Calculated properties

aqueous equilibrium [Ce(C5H7O2)(H2O)6]³⁺ + H2O ⇌ [Ce(C5H7O2)(OH)(H2O)6]²⁺ + H⁺, ligand, in any protonation state: acetylacetonate by ωB97M-V/SMD//B3LYP-D4 with no outer waters and a literature proton hydration energy (remark: this method missed its lab check; the method's mean absolute error on like measurements is 4.1 log units) => acid dissociation constant (pKa) at 25 °C -2.9, ΔrG° at 25 °C -16.6 kJ mol⁻¹
protolytic equilibrium [Cd(C6H4O2)(H2O)3] ⇌ H⁺ + [Cd(C6H4O2)(OH)(H2O)]⁻ + H2O in aqueous medium, ligand, in any protonation state: catecholate by PBE0-D3(BJ)/SMD//B3LYP-D4 with no outer waters and a literature proton hydration energy (remark: the same calculation in ωB97M-V/SMD missed its lab check; the method's mean absolute error on like measurements is 4.1 log units) => acid dissociation constant (pKa) at 25 °C 11.9
aqueous [Pb(C6H5O7)(H2O)2]⁻ ⇌ [Pb(C6H4O7)(H2O)]²⁻ + H2O + H⁺, ligand, in any protonation state: citrate by LC-ωPBE-D3(BJ)/SMD//B3LYP-D4 with no outer waters and a literature proton hydration energy (remark: the same calculation in ωB97M-V/SMD missed its lab check; the method's mean absolute error on like measurements is 4.1 log units) => acid dissociation constant (pKa) at 25 °C 11.6
protolytic equilibrium [Sr(C3H2O4)(H2O)7] ⇌ H⁺ + [Sr(C3H2O4)(OH)(H2O)5]⁻ + H2O in aqueous medium, ligand, in any protonation state: malonate by ωB97M-V/C-PCM//B3LYP-D4 with no outer waters and a literature proton hydration energy (remark: the same calculation in ωB97M-V/SMD missed its lab check) => acid dissociation constant (pKa) at 25 °C 17.4
dissociation of aqueous [Ce(C2H7O7P2)(H2O)6]²⁺ into [Ce(C2H6O7P2)(H2O)6]⁺ and H⁺, ligand, in any protonation state: 1-hydroxyethane-1,1-diphosphonate by PBE0-D3(BJ)/SMD//B3LYP-D4 with no outer waters and a literature proton hydration energy (remark: the same calculation in ωB97M-V/SMD missed its lab check; the method's mean absolute error on like measurements is 4.1 log units) => acid dissociation constant (pKa) at 25 °C 1.1
[Mn(C4H4O6)(H2O)3] = [Mn(C4H3O6)(H2O)3]⁻ + H⁺ in aqueous solution, ligand, in any protonation state: L-tartrate by ωB97M-V/SMD//B3LYP-D4 with no outer waters and a literature proton hydration energy (remark: this method missed its lab check; the method's mean absolute error on like measurements is 4.1 log units) => acid dissociation constant (pKa) at 25 °C 11.0, ΔrG° at 25 °C 63.0 kJ mol⁻¹
[Co(CH2N5)2(H2O)4](aq) ⇌ [Co(CH2N5)2(OH)(H2O)]⁻(aq) + 2 H2O + H⁺(aq), ligand, in any protonation state: 5-aminotetrazolate by ωB97M-V/SMD//B3LYP-D4 with 12 explicit outer waters (remark: this method missed its lab check; the method's mean absolute error on like measurements is 1.6 log units) => acid dissociation constant (pKa) at 25 °C 11.7, ΔrG° at 25 °C 66.7 kJ mol⁻¹
reaction of [B(C2H4NO2)(OH)2] with H2O in water to give [B(C2H4NO2)(OH)3]⁻ and H⁺, ligand, in any protonation state: glycinate by DLPNO-CCSD(T)/CBS//B3LYP-D4 plus ωB97M-V/SMD solvation with no outer waters and a literature proton hydration energy (remark: the same calculation in ωB97M-V/SMD missed its lab check; the method's mean absolute error on like measurements is 4.4 log units) => acid dissociation constant (pKa) at 25 °C 13.3
protolytic equilibrium [B(C3H3O4)(OH)2(H2O)] ⇌ H⁺ + [B(C3H2O4)(OH)2]⁻ + H2O in aqueous medium, ligand, in any protonation state: malonate by DLPNO-CCSD(T)/CBS//B3LYP-D4 plus ωB97M-V/SMD solvation with no outer waters and a literature proton hydration energy (remark: the same calculation in ωB97M-V/SMD missed its lab check; the method's mean absolute error on like measurements is 4.4 log units) => acid dissociation constant (pKa) at 25 °C -6.2
the aqueous equilibrium [Co(C3H4N2)2(H2O)4]²⁺ ⇌ [Co(C3H4N2)2(OH)(H2O)2]⁺ + H2O + H⁺, ligand, in any protonation state: imidazole by PBE0-D3(BJ)/SMD//B3LYP-D4 with 12 explicit outer waters (remark: the same calculation in ωB97M-V/SMD missed its lab check; the method's mean absolute error on like measurements is 2.2 log units) => acid dissociation constant (pKa) at 25 °C 6.0
loss of H⁺ from [Co(C3H2O4)(H2O)4]⁺ to give [Co(C3H2O4)(OH)(H2O)3] in water, ligand, in any protonation state: malonate by ωB97M-V/SMD//B3LYP-D4 with no outer waters and a literature proton hydration energy (remark: this method missed its lab check; the method's mean absolute error on like measurements is 4.1 log units) => acid dissociation constant (pKa) at 25 °C 0.8, ΔrG° at 25 °C 4.4 kJ mol⁻¹
reaction [Y(C3H3O4)(H2O)7]²⁺ ⇌ [Y(C3H2O4)(H2O)5]⁺ + 2 H2O + H⁺ in aqueous solution, ligand, in any protonation state: malonate by ωB97M-V/SMD//B3LYP-D4 with no outer waters and a literature proton hydration energy (remark: this method missed its lab check; the method's mean absolute error on like measurements is 4.1 log units) => acid dissociation constant (pKa) at 25 °C -1.0, ΔrG° at 25 °C -5.6 kJ mol⁻¹
ionization equilibrium [Pd(C3H3O4)(H2O)3]⁺ ⇌ H⁺ + [Pd(C3H2O4)(H2O)2] + H2O in aqueous media, ligand, in any protonation state: malonate by PBE0-D3(BJ)/SMD//B3LYP-D4 with no outer waters and a literature proton hydration energy (remark: the same calculation in ωB97M-V/SMD missed its lab check; the method's mean absolute error on like measurements is 4.1 log units) => acid dissociation constant (pKa) at 25 °C -2.3
the aqueous equilibrium [Y(C6H5O7)(H2O)5] ⇌ [Y(C6H4O7)(H2O)5]⁻ + H⁺, ligand, in any protonation state: citrate by ωB97M-V/C-PCM//B3LYP-D4 with no outer waters and a literature proton hydration energy (remark: the same calculation in ωB97M-V/SMD missed its lab check) => acid dissociation constant (pKa) at 25 °C 12.6
the aqueous equilibrium [Fe(CH2N5)(H2O)5]⁺ ⇌ [Fe(CH2N5)(OH)(H2O)4] + H⁺, ligand, in any protonation state: 5-aminotetrazolate by PBE0-D3(BJ)/SMD//B3LYP-D4 with no outer waters and a literature proton hydration energy (remark: the same calculation in ωB97M-V/SMD missed its lab check; the method's mean absolute error on like measurements is 4.1 log units) => acid dissociation constant (pKa) at 25 °C 11.3
protolytic equilibrium [Hg(C2O4)(H2O)3] ⇌ H⁺ + [Hg(C2O4)(OH)(H2O)]⁻ + H2O in aqueous medium, ligand, in any protonation state: oxalate by ωB97M-V/SMD//B3LYP-D4 with 12 explicit outer waters plus a DLPNO-CCSD(T) correction found without them (remark: the same calculation in ωB97M-V/SMD missed its lab check; the method's mean absolute error on like measurements is 1.9 log units) => acid dissociation constant (pKa) at 25 °C 5.3
the aqueous equilibrium [Sc(C2O4)(H2O)5]⁺ ⇌ [Sc(C2O4)(OH)(H2O)4] + H⁺, ligand, in any protonation state: oxalate by PBE0-D3(BJ)/SMD//B3LYP-D4 with 12 explicit outer waters (remark: the same calculation in ωB97M-V/SMD missed its lab check; the method's mean absolute error on like measurements is 2.2 log units) => acid dissociation constant (pKa) at 25 °C 7.1
dissociation of [In(C3H4N2)2(H2O)4]³⁺ into [In(C3H4N2)2(OH)(H2O)3]²⁺ and H⁺ in water, ligand, in any protonation state: imidazole by r²SCAN-D4/SMD//B3LYP-D4 with 12 explicit outer waters (remark: the same calculation in ωB97M-V/SMD missed its lab check; the method's mean absolute error on like measurements is 2.6 log units; a structure keeps a stray imaginary mode) => acid dissociation constant (pKa) at 25 °C 2.5
[Y(C2H5O7P2)(H2O)6](aq) ⇌ [Y(C2H4O7P2)(H2O)4]⁻(aq) + 2 H2O + H⁺(aq), ligand, in any protonation state: 1-hydroxyethane-1,1-diphosphonate by r²SCAN-D4/SMD//B3LYP-D4 with 12 explicit outer waters (remark: the same calculation in ωB97M-V/SMD missed its lab check; the method's mean absolute error on like measurements is 2.6 log units) => acid dissociation constant (pKa) at 25 °C 6.7
ionization equilibrium [Ce(C2H4NO2)2(H2O)5]⁺ ⇌ H⁺ + [Ce(C2H4NO2)2(OH)(H2O)3] + H2O in aqueous media, ligand, in any protonation state: glycinate by LC-ωPBE-D3(BJ)/SMD//B3LYP-D4 with no outer waters and a literature proton hydration energy (remark: the same calculation in ωB97M-V/SMD missed its lab check; the method's mean absolute error on like measurements is 4.1 log units) => acid dissociation constant (pKa) at 25 °C 12.6
dissociation of [Ce(C2H7O7P2)(H2O)7]³⁺ into [Ce(C2H6O7P2)(H2O)7]²⁺ and H⁺ in water, ligand, in any protonation state: 1-hydroxyethane-1,1-diphosphonate by ωB97M-V/SMD//B3LYP-D4 with no outer waters and a literature proton hydration energy (remark: this method missed its lab check; the method's mean absolute error on like measurements is 4.1 log units) => acid dissociation constant (pKa) at 25 °C -8.9, ΔrG° at 25 °C -50.8 kJ mol⁻¹
reaction [Hg(C3H4N2)(H2O)5]²⁺ ⇌ [Hg(C3H4N2)(OH)(H2O)2]⁺ + 2 H2O + H⁺ in aqueous solution, ligand, in any protonation state: pyrazole by r²SCAN-D4/SMD//B3LYP-D4 with 12 explicit outer waters (remark: the same calculation in ωB97M-V/SMD missed its lab check; the method's mean absolute error on like measurements is 2.6 log units; a structure keeps a stray imaginary mode) => acid dissociation constant (pKa) at 25 °C 1.3
aqueous-phase H⁺ dissociation step from C4H5O5⁻ to C4H4O5²⁻, ligand, in any protonation state: L-malate by r²SCAN-D4/SMD//B3LYP-D4 with 12 explicit outer waters (remark: the method's mean absolute error on like measurements is 2.0 log units) => acid dissociation constant (pKa) at 25 °C 2.7
dissociation of aqueous [Au(NO3)(H2O)3]²⁺ into [Au(NO3)(OH)(H2O)2]⁺ and H⁺, ligand, in any protonation state: nitrate by r²SCAN-D4/SMD//B3LYP-D4 with no outer waters and a literature proton hydration energy (remark: the same calculation in ωB97M-V/SMD missed its lab check; the method's mean absolute error on like measurements is 4.0 log units) => acid dissociation constant (pKa) at 25 °C -14.7
dissociation of aqueous [Pt(C2H7NO)(H2O)2]²⁺ into [Pt(C2H6NO)(H2O)2]⁺ and H⁺, ligand, in any protonation state: ethanolamine by r²SCAN-D4/SMD//B3LYP-D4 with no outer waters and a literature proton hydration energy (remark: the same calculation in ωB97M-V/SMD missed its lab check; the method's mean absolute error on like measurements is 4.0 log units) => acid dissociation constant (pKa) at 25 °C -2.0
the aqueous equilibrium [Ca(C3H2O4)(H2O)7] ⇌ [Ca(C3H2O4)(OH)(H2O)5]⁻ + H2O + H⁺, ligand, in any protonation state: malonate by ωB97M-V/SMD//B3LYP-D4 with no outer waters and a literature proton hydration energy (remark: this method missed its lab check; the method's mean absolute error on like measurements is 4.1 log units) => acid dissociation constant (pKa) at 25 °C 16.3, ΔrG° at 25 °C 93.0 kJ mol⁻¹
ionization equilibrium [VO2(C4H6O6)(H2O)3]⁺ ⇌ H⁺ + [VO(C4H4O6)(OH)(H2O)2] + H2O in aqueous media, ligand, in any protonation state: L-tartrate by ωB97M-V/C-PCM//B3LYP-D4 with no outer waters and a literature proton hydration energy (remark: the same calculation in ωB97M-V/SMD missed its lab check) => acid dissociation constant (pKa) at 25 °C -16.6
[Mn(C3H2O4)(H2O)4] = [Mn(C3H2O4)(OH)(H2O)3]⁻ + H⁺ in aqueous solution, ligand, in any protonation state: malonate by r²SCAN-D4/SMD//B3LYP-D4 with no outer waters and a literature proton hydration energy (remark: the same calculation in ωB97M-V/SMD missed its lab check; the method's mean absolute error on like measurements is 4.0 log units) => acid dissociation constant (pKa) at 25 °C 14.3
[Cr(C6H5O7)(H2O)3] = [Cr(C6H5O7)(OH)(H2O)2]⁻ + H⁺ in aqueous solution, ligand, in any protonation state: citrate by r²SCAN-D4/SMD//B3LYP-D4 with 12 explicit outer waters (remark: the same calculation in ωB97M-V/SMD missed its lab check; the method's mean absolute error on like measurements is 2.6 log units) => acid dissociation constant (pKa) at 25 °C 5.8